Computed values

aqueous Si(OH)F2-OSi(OH)3, before any attack on the bond shown by the dash by ωB97M-V/SMD//B3LYP-D4 -> Wiberg bond order (WBO) of the silicon–oxygen bond to the leaving group 0.76, central Si atomic charge (IAO) 2.10 e, IAO charge on the leaving O -1.03 e, E(HOMO) -11.676 eV, ε_LUMO (orbital may be diffuse) 0.455 eV
second intermediate in the aqueous cleavage of the Si-O bond of Si(CH2NH2)(OH)2-OSiH3 (a cluster model of a low-k film or a silane's monolayer) by water (helped by H3PO4), 3 further explicit waters, etchant at 1 mol/L, associative path; at this point: adduct by ωB97M-V/SMD//B3LYP-D4 -> Wiberg bond order (WBO) of the silicon–oxygen bond to the leaving group 0.49, central Si atomic charge (IAO) 1.76 e, IAO charge on the leaving O -0.98 e
second intermediate in the aqueous cleavage of the Si-O bond of Si(CH2SiH3)(OH)2-OSiH3 (a cluster model of a low-k film or a silane's monolayer) by HF2⁻, 3 further explicit waters, etchant at 1 mol/L, associative path; at this point: adduct by ωB97M-V/SMD//B3LYP-D4 -> Wiberg bond order (WBO) of the silicon–oxygen bond to the leaving group 0.52, central Si atomic charge (IAO) 1.80 e, IAO charge on the leaving O -1.02 e, WBI of the newly formed Si–F bond 0.41
first intermediate in the aqueous cleavage of the Si-O bond of SiF3-OSi(NH2)3 (a cluster model of silicon oxynitride) by water, 3 further explicit waters, in pure water, associative path; at this point: adduct by ωB97M-V/SMD//B3LYP-D4 -> Wiberg bond order (WBO) of the silicon–oxygen bond to the leaving group 0.71, central Si atomic charge (IAO) 2.04 e, IAO charge on the leaving O -1.02 e